DFT results

1. P3221 SiO2(10-10) on P63mc GaN(10-10): r²SCAN+rVV10 with HSE06 band edges valence band step from GaN to SiO2 -1.56 eV, conduction band step from GaN to SiO2 3.10 eV; vs experiment: the interface of GaN with SiO2: valence band offset = 2.4 eV (GaN's edge is the higher, ALD film, XPS); the interface of GaN with SiO2 (amorphous): conduction band offset = 3.6 eV (in size, film)